First-principles data

r²SCAN gives NiAs-type ScTe (-0.8% uniaxial strain along [11-20]) (remark: doubtful) a lattice constant c of 6.958 angstrom. Experimentally, unstrained ScTe (NiAs type, P63/mmc) has a = 4.13, c = 6.749 Å.

HSE predicts that chalcopyrite CuGaTe2 (-1.5% uniaxial strain along [100]) has a lattice constant c of 12.09 angstrom, a theoretical density of 5.861 g cm⁻³, a mean distance to the closest neighbouring atom of 2.602 angstrom, a shortest center-to-vertex distance in the Te coordination polyhedron of 2.590 angstrom, a longest Te bond length in the first coordination shell of 2.640 angstrom and a strain averaged over the two transverse directions of 0.527 %. In the lab, unstrained CuGaTe2 (chalcopyrite, I-42d) shows a = 6.013, c = 11.93 Å (298 K) and a density of 5.99 g/cm³.